Calculated properties

According to r²SCAN, manganese telluride (MnTe) in #194 (under biaxial strain of +2% in the (0001) plane, other dimensions fixed) has a total magnetic moment per atom of 0.00 μB/atom.
According to v2-sregTM, C3Si7 in #8 (under biaxial strain of +2.4% in the (001) plane, other dimensions fixed) has a DOS within ~0.2 eV of E_F of 0.101 states/eV per atom.
According to r²SCAN, L12 VPt3 ((001) in-plane biaxial strain of +2%) (remark: doubtful) has a Fermi-surface average of v_F of 2.880 10⁵ m/s.
At the GGA-PBEsol level, LiCoSi2O6 in #146 shows a mean atomic volume of 7.9 Å³/atom.
At the GGA-PBEsol level, MgCd4STe4 in I-4m2 shows a crystal density of 5.279 g cm⁻³, a mean nearest-neighbour distance of 2.727 Å, a unit cell dimension a of 4.505 Å, a c-axis length of 31.51 Å and a ⟨d⟩ from the Cd site to its 4 NNs of 2.746 Å.
At the LDA level, cubic sodium selenoantimonate in #217 (remark: doubtful) shows an ε_∞ (isotropic average) of 6.778 and a mean long-wavelength refractive index of 2.603.
At the HSE06+D3 level, TeAsI in #8 (Pm-ordered, unlike-pair fraction 50%) shows a calculated energy band gap of 1.45 eV.
At the MACE-MPA-0 (machine-learned potential) level, UPd2Sn2 in #139 (remark: doubtful: it relaxed to a cell whose proportions differ from the given one's by over 8%) shows a highest phonon frequency at q = 0 for the cell used in the calculation of 187.7 cm⁻¹.
At the r²SCAN level, LaOH in #216 shows an enthalpy of formation of -2.45 eV per atom.
According to PBEsol+DMFT, Co3Rh5 in P4/mmm has a maximum long-time d-shell magnetic moment in the paramagnetic phase of 0.795 μB, a max. instantaneous d moment of 1.685 μB and a quasiparticle mass renormalisation of 1.822.
At the WC level, Ba5SrLa2Cd8 in #139 (with the lattice vectors of Ba5SrLa2In8) shows a calculated energy band gap of 0.00 eV.
At the GGA-PBEsol level, ScNaS2O8 in #12 shows a median photon energy of the optical transitions of 10.47 eV.
According to r2SCAN+D4, C18H14O2Se2 in #2 ((001) in-plane biaxial strain of +3%) (remark: doubtful) has a reciprocal of the direction-averaged inverse hole effective mass of 1.177 m_e.
At the HSE level, PtBiS in #198 shows an enthalpy of formation of -0.37 eV per atom.
According to r2SCAN+SOC, CaLa5S8 in I-4 has a calculated energy band gap of 0.00 eV.
At the GGA-PBEsol level, Zn2SnGeAsSb3 in #1 (at p = 0.5 GPa) shows a unit cell dimension a of 6.055 Å, a unit cell dimension b of 6.066 Å, a c-axis length of 7.397 Å, a crystal density of 5.694 g cm⁻³, a mean nearest-neighbour distance of 2.531 Å and a shortest Sb–neighbor distance in the first coordination shell of 2.594 Å.
According to GGA-PBEsol, PbCuAsS4 in #5 has an enthalpy of formation of -0.18 eV per atom.
At the TM level, CoNi2Ga in #123 shows a total magnetic moment per atom of 0.52 μB/atom.
According to r2SCAN+rVV10, TeAsBr in #156 has a mean atomic volume of 28.7 Å³/atom.
Measurements on unstrained FeTe (P4/nmm) find an ordered moment of 2 μB (for Fe). According to PBEsol+SOC, FeTe in Fm-3m (on the lattice of GaTe) has a DOS within ~0.2 eV of E_F of 2.878 states/eV per atom, a highest spin magnetic moment among all atomic sites of 3.088 μB and a largest absolute orbital contribution to an atom's magnetic moment of 0.222 μB.
At the r²SCAN level, Y3PdNiCuSi3 in P-6 shows a mean atomic volume of 17.7 Å³/atom.
According to rMS-RPBEl, MnFe4Pt3 in #6 has a total magnetic moment per atom of 0.00 μB/atom.
At the HSE06+BSE level, C6H8N10O10 in #2 shows a binding energy E_b of the lowest-energy direct exciton of 2.723 eV and a first bright exciton energy E_X of 2.509 eV.
According to PBEsol+DMFT, La4CuO7 in #12 (+0.8% [100] uniaxial strain) has a maximum long-time d-shell magnetic moment in the paramagnetic phase of 0.102 μB, a max. instantaneous d moment of 0.744 μB and a quasiparticle mass renormalisation of 1.418.